{"compound": "C replacing O near the interface of an amorphous HfO2 layer on amorphous In2O3", "system": "6.4 Å from interface 1 on the amorphous In2O3 side", "method": "HISS", "remark": "one site in one model; one charge is only metastable; includes a wider rearrangement of the stack; an unsure charge correction; its depth differs with its charge; the same calculation in HSE06 missed its lab check", "transition level above valence band of amorphous In2O3 (+6/+5) [eV]": 5.93, "transition level above valence band of amorphous In2O3 (+6/+4) [eV]": 3.79}